First-principles data

r2SCAN on r2SCAN+rVV10 geometries run on (2×2)-O/Ru(0001) (0.25 ML, hcp hollow), surface Ru atom (bonded to H and 9 Ru, and to Si of the adsorbate; 1.1 Å below the adsorbate-free surface's top heavy atom) beside reacted SiH2I2 (split into HISi (on O and Ru), H (on Ru) and I (on Ru)), adsorbed at a surface density of 0.99 × 10¹⁴ per cm² (remark: other products may be lower) finished: Ru Bader charge (ground state) = -0.24 e, atoms-in-molecules (AIM) charge on Ru with the core vacancy present and its charge counted = -0.53 e